Simulation summary

With Boltzmann equation in r²SCAN, we obtain for ZrSnO3 (R3m) (temperature: 300) an isotropic average of the lattice thermal conductivity tensor at 300 K (Boltzmann transport, r2SCAN meta-GGA) of 6.22 W/mK, a worst-direction phonon thermal conductivity k_ph at 300 K (Boltzmann transport, r2SCAN) of 5.28 W/mK, a ratio of κ_L in the most conductive direction to that in the least conductive at 300 K (Boltzmann transport, r²SCAN) of 1.27, a mean ratio of phonon line width to phonon frequency at 300 K (DFT-BTE, r2SCAN) of 3.00 % and a r2SCAN BTE coherent share of κ_lat at 300 K of 4.00 %.

With Boltzmann equation in r²SCAN+rVV10, we obtain for LuWN2 (P-1) (temperature: 300, grain: 20) an isotropic average of the lattice thermal conductivity tensor at 300 K (Boltzmann transport, r2SCAN meta-GGA) of 15.74 W/mK, a worst-direction phonon thermal conductivity k_ph at 300 K (Boltzmann transport, r2SCAN) of 13.49 W/mK, a ratio of κ_L in the most conductive direction to that in the least conductive at 300 K (Boltzmann transport, r²SCAN) of 1.34, a mean ratio of phonon line width to phonon frequency at 300 K (DFT-BTE, r2SCAN) of 0.77 %, a r2SCAN BTE coherent share of κ_lat at 300 K of 1.12 % and a mean phonon thermal conductivity κ_ph at 300 K and 20 nm grain size calculated using r2SCAN with van der Waals corrections of 4.7 W/mK.

Calculations on SnPb3Te4 (R-3m, #166) (temperature: 300) with Boltzmann equation in r²SCAN+rVV10 yield an isotropic average of the lattice thermal conductivity tensor at 300 K (Boltzmann transport, r2SCAN meta-GGA) of 1.04 W/mK, a worst-direction phonon thermal conductivity k_ph at 300 K (Boltzmann transport, r2SCAN) of 1.04 W/mK, a ratio of κ_L in the most conductive direction to that in the least conductive at 300 K (Boltzmann transport, r²SCAN) of 1.00, a mean ratio of phonon line width to phonon frequency at 300 K (DFT-BTE, r2SCAN) of 7.22 % and a r2SCAN BTE coherent share of κ_lat at 300 K of 32.59 %.

Calculations on MnCa5O6 (C2/m, #12) (temperature: 300) with Boltzmann equation in r²SCAN (remark: without scattering by spins) yield an isotropic average of the lattice thermal conductivity tensor at 300 K (Boltzmann transport, r2SCAN meta-GGA) of 4.77 W/mK, a lattice thermal conductivity along the least conductive direction at 300 K (r2SCAN) of 4.68 W/mK and a ratio of κ_L in the most conductive direction to that in the least conductive at 300 K (Boltzmann transport, r²SCAN) of 1.04.

Calculations on GeSiO4 (C2221) (temperature: 300, grain: 20) with Boltzmann equation in r²SCAN yield an isotropic average of the lattice thermal conductivity tensor at 300 K (Boltzmann transport, r2SCAN meta-GGA) of 5.18 W/mK, a worst-direction phonon thermal conductivity k_ph at 300 K (Boltzmann transport, r2SCAN) of 3.77 W/mK, a ratio of κ_L in the most conductive direction to that in the least conductive at 300 K (Boltzmann transport, r²SCAN) of 1.89, a mean ratio of phonon line width to phonon frequency at 300 K (DFT-BTE, r2SCAN) of 2.70 %, a r2SCAN BTE coherent share of κ_lat at 300 K of 8.00 % and a direction-averaged κ_L (r2SCAN, 300 K, 20 nm grains) of 3.03 W/mK.

With Boltzmann equation in r²SCAN, we obtain for AgMgGaTe3 (C2221) (temperature: 300, grain: 20) an isotropic average of the lattice thermal conductivity tensor at 300 K (Boltzmann transport, r2SCAN meta-GGA) of 1.90 W/mK, a worst-direction phonon thermal conductivity k_ph at 300 K (Boltzmann transport, r2SCAN) of 1.62 W/mK, a ratio of κ_L in the most conductive direction to that in the least conductive at 300 K (Boltzmann transport, r²SCAN) of 1.34, a mean ratio of phonon line width to phonon frequency at 300 K (DFT-BTE, r2SCAN) of 2.22 %, a r2SCAN BTE coherent share of κ_lat at 300 K of 4.79 % and a direction-averaged κ_L (r2SCAN, 300 K, 20 nm grains) of 0.655 W/mK.

Calculations on Al4Fe2O9 (P-3c1, #165) (temperature: 300) with Boltzmann equation in r²SCAN (remark: without scattering by spins) yield an isotropic average of the lattice thermal conductivity tensor at 300 K (Boltzmann transport, r2SCAN meta-GGA) of 13.70 W/mK, a worst-direction phonon thermal conductivity k_ph at 300 K (Boltzmann transport, r2SCAN) of 13.11 W/mK and a ratio of κ_L in the most conductive direction to that in the least conductive at 300 K (Boltzmann transport, r²SCAN) of 1.13.

With Boltzmann equation in r²SCAN+rVV10, we obtain for CuYTe2 (P3m1, #156) (temperature: 300) an isotropic average of the lattice thermal conductivity tensor at 300 K (Boltzmann transport, r2SCAN meta-GGA) of 4.25 W/mK, a worst-direction phonon thermal conductivity k_ph at 300 K (Boltzmann transport, r2SCAN) of 3.33 W/mK, a ratio of κ_L in the most conductive direction to that in the least conductive at 300 K (Boltzmann transport, r²SCAN) of 1.42, a mean ratio of phonon line width to phonon frequency at 300 K (DFT-BTE, r2SCAN) of 1.80 % and a r2SCAN BTE coherent share of κ_lat at 300 K of 2.00 %.

With Boltzmann equation in r²SCAN, we obtain for Sr3P4 (Fdd2, #43) (temperature: 300) an isotropic average of the lattice thermal conductivity tensor at 300 K (Boltzmann transport, r2SCAN meta-GGA) of 2.31 W/mK, a worst-direction phonon thermal conductivity k_ph at 300 K (Boltzmann transport, r2SCAN) of 2.01 W/mK, a ratio of κ_L in the most conductive direction to that in the least conductive at 300 K (Boltzmann transport, r²SCAN) of 1.28, a mean ratio of phonon line width to phonon frequency at 300 K (DFT-BTE, r2SCAN) of 2.04 % and a r2SCAN BTE coherent share of κ_lat at 300 K of 6.41 %.

Calculations on BeZnGe2N4 (Pc, #7) (temperature: 300, grain: 20) with Boltzmann equation in r²SCAN yield an isotropic average of the lattice thermal conductivity tensor at 300 K (Boltzmann transport, r2SCAN meta-GGA) of 43.07 W/mK, a worst-direction phonon thermal conductivity k_ph at 300 K (Boltzmann transport, r2SCAN) of 40.43 W/mK, a ratio of κ_L in the most conductive direction to that in the least conductive at 300 K (Boltzmann transport, r²SCAN) of 1.12, a mean ratio of phonon line width to phonon frequency at 300 K (DFT-BTE, r2SCAN) of 0.38 %, a r2SCAN BTE coherent share of κ_lat at 300 K of 0.35 % and a direction-averaged κ_L (r2SCAN, 300 K, 20 nm grains) of 5.65 W/mK.

With Boltzmann equation in r²SCAN, we obtain for BiAlB2O6 (R-3, #148) (temperature: 300) an isotropic average of the lattice thermal conductivity tensor at 300 K (Boltzmann transport, r2SCAN meta-GGA) of 8.06 W/mK, a worst-direction phonon thermal conductivity k_ph at 300 K (Boltzmann transport, r2SCAN) of 6.50 W/mK, a ratio of κ_L in the most conductive direction to that in the least conductive at 300 K (Boltzmann transport, r²SCAN) of 1.36, a mean phonon Γ/ω (r2SCAN, 300 K) of 1.6 % and a r2SCAN BTE coherent share of κ_lat at 300 K of 6.00 %.

Calculations on In2ZnAg2S5 (C222_1, #20) (temperature: 300) with Boltzmann equation in r²SCAN yield an isotropic average of the lattice thermal conductivity tensor at 300 K (Boltzmann transport, r2SCAN meta-GGA) of 1.02 W/mK, a worst-direction phonon thermal conductivity k_ph at 300 K (Boltzmann transport, r2SCAN) of 0.93 W/mK, a ratio of κ_L in the most conductive direction to that in the least conductive at 300 K (Boltzmann transport, r²SCAN) of 1.19, a mean ratio of phonon line width to phonon frequency at 300 K (DFT-BTE, r2SCAN) of 2.65 % and a r2SCAN BTE coherent share of κ_lat at 300 K of 15.07 %.

Calculations on Cu2HgSiTe2Se2 (Fmm2) (temperature: 300) with Boltzmann equation in r²SCAN+rVV10 yield an isotropic average of the lattice thermal conductivity tensor at 300 K (Boltzmann transport, r2SCAN meta-GGA) of 0.96 W/mK, a worst-direction phonon thermal conductivity k_ph at 300 K (Boltzmann transport, r2SCAN) of 0.83 W/mK, a ratio of κ_L in the most conductive direction to that in the least conductive at 300 K (Boltzmann transport, r²SCAN) of 1.26, a r2SCAN+vdW average phonon linewidth-to-frequency ratio at 300 K of 4.5 % and an off-diagonal share of the phonon thermal conductivity at 300 K (r2SCAN including dispersion interactions) of 10.48 %.

With Boltzmann equation in r²SCAN, we obtain for Sc2Sr2O5 (Ima2, #46) (temperature: 300) an isotropic average of the lattice thermal conductivity tensor at 300 K (Boltzmann transport, r2SCAN meta-GGA) of 3.36 W/mK, a lattice thermal conductivity along the least conductive direction at 300 K (r2SCAN) of 3.14 W/mK, a r2SCAN anisotropy ratio (max/min) of the lattice thermal conductivity κ_L at 300 K of 1.14, a mean phonon Γ/ω (r2SCAN, 300 K) of 3.4 % and a r2SCAN BTE coherent share of κ_lat at 300 K of 17.00 %.

With Boltzmann equation in r²SCAN+rVV10, we obtain for SiTe (R3m, #160) (temperature: 300) (remark: without scattering by electrons) an isotropic average of the lattice thermal conductivity tensor at 300 K (Boltzmann transport, r2SCAN meta-GGA) of 6.44 W/mK, a worst-direction phonon thermal conductivity k_ph at 300 K (Boltzmann transport, r2SCAN) of 5.16 W/mK and a ratio of κ_L in the most conductive direction to that in the least conductive at 300 K (Boltzmann transport, r²SCAN) of 1.37.

With Boltzmann equation in r²SCAN, we obtain for YLa3O6 (Ia-3, #206) (temperature: 300, grain: 20) an isotropic average of the lattice thermal conductivity tensor at 300 K (Boltzmann transport, r2SCAN meta-GGA) of 6.47 W/mK, a worst-direction phonon thermal conductivity k_ph at 300 K (Boltzmann transport, r2SCAN) of 6.47 W/mK, a ratio of κ_L in the most conductive direction to that in the least conductive at 300 K (Boltzmann transport, r²SCAN) of 1.00, a mean ratio of phonon line width to phonon frequency at 300 K (DFT-BTE, r2SCAN) of 2.12 %, a r2SCAN BTE coherent share of κ_lat at 300 K of 9.24 % and a direction-averaged κ_L (r2SCAN, 300 K, 20 nm grains) of 2.17 W/mK.